Calculated properties

Q: What does RPBE//rev-vdW-DF2 give for Mo(C6H6)2* → Mo(cyclo[CCHCHCHCHCH])(C6H6)* + H* on Mo(110) with 9.1 CO per nm² adsorbed beforehand (1.75 nm² cell) (remark: the barrier may be too low, as DFT didn't follow the whole path; any barrier to entering the layer is left out; DFT didn't follow the whole path)?
A: The energy of the transition state relative to the gas-phase reactant is 1.59 eV.

Q: What does LAK on r²SCAN geometries give for an O atom (bonded to 4 Zn; 2.71 Å from the defect) at an O vacancy holding two H (charge +2; as one H on metal and a hydroxyl; the missing O was bonded to 3 In and 1 Zn; nearest metals In at 2.2 Å, In at 2.4 Å, Zn at 2.5 Å, In at 3.1 Å and In at 3.2 Å) in amorphous oxide with a metal composition of In:Ga:Zn = 1:3:6 (remark: such values missed their lab check; a learned potential made the glass)?
A: The quadrupole coupling C_Q of ¹⁷O is 2.41 MHz.

Q: What does harmonic transition-state theory on r²SCAN+rVV10//rev-vdW-DF2 give for H loss from cyclo[CH(O)CHCHCHCHCH]* to the surface, giving cyclo[CCHCHCH(O)CHCH]* + H*, on Ir(100) (remark: the same calculation in rev-vdW-DF2 missed its lab check on barriers)?
A: The log10 of the forward rate constant in s⁻¹ (200 °C) is 7.9, the log10 of the forward rate constant in s⁻¹ (300 °C) is 8.7, the log10 of the forward rate constant in s⁻¹ (400 °C) is 9.2 and the log10 of the backward rate constant in s⁻¹ (300 °C, per site at unit coverages) is 6.7.

Task: estimate the r²SCAN+rVV10 result for a short-circuited TiN(111)/Hf0.5Zr0.5O2(001)/TiN(111) capacitor with a polar Pca2_1 film and Ti-terminated electrodes (8 cation planes thick, ordered alloy, rock-salt TiN strained to fit the film, abrupt single-domain model, polarization counted from cubic fluorite, with Pt in place of the metal of the electrode's first plane at its top interface, polarized away from the top interface) (remark: not checked against measurements; an electrode reconstructed; the film became distorted at an interface; the reference film became distorted at an interface).
Answer: shift of the top interface's electron barrier from the unmodified interface's 1.69 eV

Task: estimate the r2SCAN meta-GGA result for W on Si's site at the Si core of the basal 90° Shockley partial in SiC [P63mc] (4H polytype, Burgers vector 1/3⟨1-100⟩, line along ⟨11-20⟩, glide plane (0001), core structure: glide set, with the double-period reconstruction, one defect per 12.3 Å of line) (remark: this method missed its lab check in Si).
Answer: binding energy to the dislocation (positive if they attract, Fermi level 0.48 eV above the valence band) 0.86 eV and binding energy to the dislocation (positive if they attract, Fermi level 2.4 eV above the valence band) 1.27 eV

Task: estimate the rev-vdW-DF2//r²SCAN+rVV10 result for the etch step (*N)2(*NH)Sn(NH2) + HF(g) + H2O(g) → (*N)2(*NH)SnF + H2O(g) + NH3(g) (HF replacing NH2, with H2O as the proton's relay; Sn in place of the reacting Si atom) on β-Si3N4(0001) with NH2 and NH coverages of 6.0 and 6.0 nm⁻² (1.50 nm² cell) (remark: r2SCAN+rVV10 missed its lab check on barriers; a proton is already shared or passed in the adsorbed state).
Answer: activation barrier (from the adsorbed state) 0.40 eV

Task: estimate the rev-vdW-DF2 result for an ordered monolayer of the phosphonic acid C11H23O3P (R-PO(OH)2 → RPO3H* + ½ H2, R = undec-10-enyl) on clean NiAl(110) (4.33 molecules per nm², 1 per cell) (remark: this kind of calculation missed its lab check; such tilts were far too large).
Answer: tilt of the tails from the surface normal 37 degrees

Task: estimate the optB86b-vdW on r²SCAN geometries result for dissolved Nb in Ta4N5 [I4/m] (rich limits set by the pure elements or spontaneous vacancies, ignoring other compounds) (remark: not checked against measurements).
Answer: equilibrium activation energy of diffusion as an interstitial, from its most stable site (Ta-rich) 5.55 eV and equilibrium activation energy of diffusion as an interstitial, from its most stable site (N-rich) 8.10 eV

Task: estimate the PBE0-D3(BJ) on a saddle from the learned potential OrbMol-v2 result for the vapor-phase ligand metathesis of Ti(CH3)Cl3 with AlI3 giving TiCl3I and Al(CH3)I2 (remark: not checked against measurements; DFT didn't confirm this saddle).
Answer: transition-state electronic energy relative to the separated reactants (singlet path) 6.3 kJ/mol

Task: estimate the r²SCAN-D4/SMD//B3LYP-D4 result for the aqueous cleavage of the Ge-O bond of Ge(OH)F2-OSiH3 (a cluster model of SiGe's oxide) by water (3 further explicit waters, in pure water, associative path) (remark: this method missed its lab check).
Answer: Gibbs energy of the fifth transition state relative to the separated reactants (Ge-O breaks, 25 °C) 5.3 kJ/mol and Gibbs energy of the product complex relative to the separated reactants (25 °C) -13.5 kJ/mol

Q: What does binary-encounter-Bethe (BEB) theory on Hartree-Fock orbitals with an ωB97M-V threshold give for gaseous PH2I (name: iodophosphine) (remark: this method missed its lab check)?
A: The peak total electron-impact ionization cross section is 9.76 Å².

Task: estimate the rev-vdW-DF2 result for the band of the umbrella of CH3 bonded to Si (3 modes per cell) at the reacting site before the step O-H* + HfCl4 → O-HfCl3* + HCl on (101) surface of low cristobalite (SiO2) carrying 2.4 Me3SiO and 2.4 OH groups per nm² (1.6 nm² cell) (remark: such values missed their lab check in r2SCAN+rVV10; one of several forms of this termination).
Answer: harmonic wavenumber (intensity-weighted mean) 1239 cm-1